DFT results

Formula, Symmetry, Functional, Result
anti-K2NiF4-type Ca4As2O, -, r²SCANh, ε∞ 6.57; min. optical phonon freq. (Γ point) 108 1/cm; ω_max(Γ) with LO–TO splitting 476 1/cm
CuInTeS, I212121, HSE06, "300 K lattice thermal conductivity (LTC) along a from the Peierls–Boltzmann equation using HSE06 4.92 W/mK; lattice thermal conductivity along the b axis at 300 K from the Boltzmann transport equation with HSE06 4.55 W/mK; HSE06 κph(300 K) along the crystallographic c axis from the Peierls–Boltzmann equation 4.22 W/mK; phonon mean free path at 50% cumulative lattice thermal conductivity at 300 K (BTE, HSE06) 91.4 nm; mean phonon thermal conductivity κph at 300 K for isotopically pure material (Boltzmann transport, HSE06) 4.60 W/mK; 4ph share of heat-carrying phonon scattering at T = 300 K in HSE06 16.7 %"
Li2YSi2, I4/mmm, r²SCAN+rVV10, width of the hyperbolic energy window 0.00 eV; chroma C* 4; CIE L* 71; a* -3; b* -2; minimum ħω_p over polarizations 3.19 eV
FeCo4Ga(11-20) surface, P3m1, r2SCAN, specific surface energy 2.17 J m-2